First-principles data

We ran GGA-PBEsol on RhCo2Ir9 [P4/mmm] and found that its ΔEf is 0.03 eV atom⁻¹.
When BaSrFeSbO6 [F-43m] is calculated with mBEEF, the ΔEf is -2.36 eV atom⁻¹.
When Co4Ni [Immm] is calculated with r²SCAN, the ΔEf is -0.01 eV atom⁻¹.
When SnZr3S4Se4 [P3m1] is calculated with LDA (remark: doubtful: it includes the strain energy of another functional's geometry), the ΔEf is -1.20 eV atom⁻¹.
When SrVAlS4 [P4/nbm] is calculated with r²SCAN+D3(BJ)-ATM, the ΔEf is -1.61 eV atom⁻¹.
When Co5Al6 [Immm] is calculated with PET-OMat-S (machine-learned potential), the ΔEf is -0.55 eV atom⁻¹.
When HfZr2Cu [P4/mmm] is calculated with WC, the ΔEf is -0.11 eV atom⁻¹.
We ran MACE-MPA-0 (machine-learned potential) on Cu4Zn2SiGeSe4Te4 [Amm2] and found that its ΔEf is -0.28 eV atom⁻¹.
We ran r²SCAN on InSn2Sb3 [Cm] (remark: doubtful: it includes the strain energy of another functional's geometry) and found that its ΔEf is 0.06 eV atom⁻¹.
When CaLaFe4Pb4 [P4/mmm] is calculated with SevenNet-0 (machine-learned potential), the ΔEf is 0.16 eV atom⁻¹.
We ran PET-OMAD-S (machine-learned potential) on Pb3HgSe4 [P4/mmm] and found that its ΔEf is -0.40 eV atom⁻¹.
When TaPt6Sn [P4/mmm] is calculated with AM05 (remark: doubtful: it includes the strain energy of another functional's geometry), the ΔEf is -0.54 eV atom⁻¹.